rev-vdW-DF2 run on SiHCl₂ adsorbed on Si-terminated PtSi(011) (axes b < a < c) precovered with 6.3 Cl per nm², 1.58 nm² cell finished: shortest Si-Pt distance (adsorbate Si, surface Pt) = 2.41 Å, d(Cl–Si) in the adsorbate = 2.08 Å, d(Si–H) in the adsorbate = 1.48 Å